Computed values

According to PBE0@PBE, Al₃As₂InP₂ (Pmm2, no. 25) ((010) in-plane biaxial strain of -1.5%) has a computed band gap Eg of 2.31 eV.